Simulation summary

According to PBEsol, diamond cubic Sn has a cell length a of 6.537 Å, a density of 5.645 g/cm^3, a mean distance to the closest neighbouring atom of 2.831 Å and a closest contact distance among atoms other than hydrogen of 2.831 Å. In the lab, it shows a = 6.49 Å (grey, 293 K) and a density of 5769 kg/m³ (α (grey tin), cubic).
According to PBE+D3(BJ), NbW2MoS8 (space group P3m1) has a cell length a of 3.187 Å and a lattice constant c of 24.05 Å.